Formula; System; Functional; Remark; ΔE relative to the polar Pca2_1 film [meV per formula unit]
monoclinic (P21/c) HfO2 with Mg on 3.12% of the cation sites and compensating vacancies on 1.56% of the O sites; clamped to the polar phase's (111) plane at +1% biaxial strain, in its own lowest orientation, one quasi-random Hf31MgO63 cell; DFT-LDA; not checked against measurements; 22.5
barium-doped ZrO2 in the polar Pca2_1 phase, Ba on 3.12% of cation sites with compensating V_O on 1.56% of O sites; on a (111) polar-phase template at 0% epitaxial strain, in its own energetically favored orientation, one Zr31BaO63 quasirandom configuration; HSE06 on r²SCAN+rVV10 geometries; not checked against measurements; 0.0
monoclinic HfO2, space group P21/c; in-plane lattice fixed to the polar phase's (111) plane at -2% biaxial strain, most stable orientation of this phase; DFT-LDA; "not checked against measurements; the monoclinic phase is strongly distorted"; 20.7
o-Hf0.5Zr0.5O2 (Pca2₁, polar); on a (111) polar-phase template at +1% epitaxial strain, in its own energetically favored orientation, one Hf16Zr16O64 quasirandom configuration; r²SCAN+rVV10; not checked against measurements; 0.0
Ga-doped antipolar orthorhombic Pbca Hf0.5Zr0.5O2 with 6.25% Ga on the cation sites and 1.56% charge-compensating O vacancies on the O sites; on a (001) polar-phase template at 0% epitaxial strain, in its own energetically favored orientation, one Hf15Zr15Ga2O63 quasirandom configuration; HSE06 on r²SCAN+rVV10 geometries; not checked against measurements; 7.2
tetragonal (P42/nmc) ZrO2 with Ti on 6.25% of the cation sites; clamped to the polar phase's (001) plane at -1% biaxial strain, in its own lowest orientation, one quasi-random Zr30Ti2O64 cell; DFT (PBEsol); the same calculation in r2SCAN+rVV10 missed its lab check; 19.9
Y-doped antipolar orthorhombic Pbca Hf0.5Zr0.5O2 with 6.25% Y on the cation sites and 1.56% charge-compensating O vacancies on the O sites; on a (111) polar-phase template at -2% epitaxial strain, in its own energetically favored orientation, one Hf15Zr15Y2O63 quasirandom configuration; r²SCAN+rVV10; not checked against measurements; -13.4
antipolar orthorhombic (Pbca) HfO2 with Ce on 6.25% of the cation sites; clamped to the polar phase's (111) plane at -3% biaxial strain, in its own lowest orientation, one quasi-random Hf30Ce2O64 cell; DFT-LDA; not checked against measurements; -14.8